Simulation summary

With rev-vdW-DF2 on r²SCAN+rVV10 geometries, we obtain for the reaction Al-N + H2S → Al-SH + H-N of one molecule with one Al-N bond in amorphous-phase AlN (scission of a representative 1.87 Å bond, with 4 N around the attacked aluminum and 3 Al around the leaving nitrogen, whose other bonds lie 110° and 114° from it) (remark: the same calculation in r2SCAN+rVV10 missed its lab check on reaction energies; a learned potential made the glass; other bonds change too; the search is unsure in glasses with a metal; the molecule falls apart with no barrier; the attacked bond doesn't fully break) a ΔrE relative to the infinitely separated molecule and glass, negative if exoergic of 3.49 eV.

With r²SCAN on HSE06 geometries, we obtain for P on Si's site in ZrSiO4 [I41/amd] (charge 0, spin 1/2, about Cs symmetry, nucleus: Zr with 8 O at 2.19 to 2.33 Å, with the most spin) (remark: hardly checked against measurements for such a metal; this charge is never the stable one; much of the isotropic part may be the PAW potential's error; the isotropic part is numerically unsure by about 3 MHz; the orbital term is left out, and may be large; the isotropic part lacks core polarization; in a test radical the isotropic part was over 25% off the all-electron value) an a_iso(⁹¹Zr) of 157 MHz.

With HSE, we obtain for an yttrium–zirconium defect pair (Y_{Hf}–Zr_{Hf}) in monoclinic HfO2 (charge 0, spin 1/2, about C1 symmetry, nucleus: O with 3 Hf at 2.04 to 2.16 Å, 2.74 Å from the atom with the most spin) a ¹⁷O A_iso of -10.9 MHz, an electron–nuclear dipolar coupling constant T for ¹⁷O (A∥ = A_iso + 2T) of -10.9 MHz, a ¹⁷O CQ of -1.37 MHz, a quadrupole asymmetry parameter of 0.81, a site spin magnetisation (Voronoi-cell integration) of 0.062 electrons and a s-projected spin magnetization within the atom's PAW sphere of 0.002 electrons.

Calculations on a Sb atom (in ClSb; bonded to Cl, and to O of the surface) of the adsorbed product of the step O-SbCl2* + H → O-SbCl* + HCl (earlier: SbCl3 binds at O-H and loses Cl as HCl) on (101)-oriented α-cristobalite SiO2 with a single-silanol surface concentration of 4.9 × 10¹⁴ cm⁻² (adsorbed at an areal density of 0.61/nm²) with r²SCAN ΔSCF on r²SCAN+rVV10 geometries (remark: its lab check passed, but had no case like this; its calibration, in a metal, may not carry over; the product may have lower forms; less sure, as electrons probably drifted into a level that the hole pulls down; about the mean of a spin-split line) yield a Sb 3d5/2 BE (vs. E_vac of the adsorbate-free surface, one-point calibration to experiment) of 536.24 eV.

With DD-RSH-CAM, we obtain for Br on N's site in BN [F-43m] a ZPL (h⁺ capture at q = +1) of 5.09 eV, a dFC (hole capture, initial charge state +1) of 1.09 eV, a mean phonon energy of the q → q + 1 hole-capture transition with q = +1 of 110 meV, a HR factor S, lower limit (h⁺ capture, charge state +1) of 9.9, a crossing-point barrier for nonradiative multiphonon hole capture by the center in charge state +1 of 3.68 eV and a luminescence peak if a centre of charge +1 captures a hole radiatively of 4.00 eV.

Calculations on a suspended 1.71 nm diameter [110]-oriented nanowire of AlTi [P4/mmm] (four-atom-cell indices, 40 atoms/period as Al20Ti20, 300 K, current along the axis) with r²SCAN (remark: not checked against measurements; magnetic here, unlike the bulk, perhaps spuriously) yield a ballistic conductance of 11.6 G₀, a conductance per unit cross-section in the ballistic limit of 0.392 ×10¹⁵ S/m², a ballistic conductance per unit area relative to bulk of 0.467, a conductivity ratio σ/σ_bulk assuming equal, constant relaxation times of 0.305 and a majority-spin ballistic conductance fraction G_maj/(G_maj + G_min) of 50 %.

With r²SCAN, we obtain for F on O's site next to Ti on Hf's site in HfZrO4 [Pc] (polar orthorhombic phase, Hf and Zr in alternate (001) planes, charge +1, on the O site with 2 Hf at 2.04 to 2.13 Å and 1 Zr at 2.17 Å) (remark: such values missed their lab check) a defect-induced change in the 1s binding energy of one oxygen atom 1.9 Å from the center of the defect (initial-state model, relative to the perfect crystal) of 0.30 eV, a defect-induced change in the 1s binding energy of one oxygen atom 2.0 Å from the center of the defect (initial-state model, relative to the perfect crystal) of 0.53 eV, a defect-induced change in the 1s binding energy of one oxygen atom 2.1 Å from the center of the defect (initial-state model, relative to the perfect crystal) of 0.32 eV, a defect-induced change in the 1s binding energy of one oxygen atom 2.5 Å from the center of the defect (initial-state model, relative to the perfect crystal) of 0.14 eV, a defect-induced change in the 1s binding energy of one oxygen atom 3.0 Å from the center of the defect (initial-state model, relative to the perfect crystal) of 0.15 eV and an initial-state O 1s BE shift vs. pristine bulk (one atom at 3.1 Å from the defect center, lower-valued of 2 distinct environments there) of 0.00 eV.

Calculations on the reaction Co(tmeda)Cl2* → Co(CH3N(CH3)CH2CHN(CH3)CH3)Cl2* + H* on Si-terminated CoSi2(111) precovered with 5.4 CH3 per nm² (1.49 nm² cell, tmeda: tetramethylethylenediamine) with rev-vdW-DF2 (remark: this method missed its lab check on clean surfaces' barriers; the surface itself rearranges; any barrier to entering the layer is left out; only an estimate, as no saddle converged) yield an energy of the activated complex relative to the reactant in the gas phase of -1.08 eV.

With harmonic transition-state theory on r²SCAN+rVV10//rev-vdW-DF2, we obtain for the reaction SiH(CH3)3* → SiH(CH3)2* + CH3* on Mo(110) precovered with 5.3 Br per nm² (1.12 nm² cell) (remark: the same calculation in rev-vdW-DF2 missed its lab check on clean surfaces' barriers; the layer rearranges into a higher form than its reference, and a lower one may exist; any barrier to entering the layer is left out; only an estimate, as no saddle converged; may be too fast, as any rise to the separated fragments isn't counted) a log10 of the reactive sticking coefficient at 300 °C, neglecting site blocking by the layer of -6.0.

With r²SCAN+rVV10 on r²SCAN geometries, we obtain for the recoil ejection of AlF from the surface of initially bare α-Al2O3(0001), then modified (O replaced by 2 F: 5.1 per nm²) (kick along the outward normal to the group AlF as a whole, which has 2 Al-O and 2 Al-F bonds to the surface and whose Al lies 1.15 Å below the highest atom, 1.37 nm² cell at 0 K) (remark: not checked against measurements) a single-point removal energy of neutral AlF with no geometry optimization of 11.82 eV.

With r²SCAN on HSE06 geometries, we obtain for an arsenic–manganese defect pair (As_{N}–Mn_{Ga}) in wurtzite GaN (charge +2, spin 1, about C3v symmetry, nucleus: Ga with 4 N at 1.93 to 1.95 Å, 5.82 Å from the atom with the most spin, mean of 6 alike) a ⁶⁹Ga quadrupole coupling constant of -6.56 MHz and a site spin magnetisation (Voronoi-cell integration) of 0.001 electrons.

Calculations on the reaction N-H* + Ta(NMe2)5 → N-Ta(NMe2)4* + HNMe2 (first ligand exchange) on TiN(111), with a full layer of NH in the places of the next N (0.93 nm² cell) with rev-vdW-DF2//r²SCAN+rVV10 (remark: not checked against measurements; includes a rearrangement after desorption) yield an E_des of the gaseous product of -0.88 eV.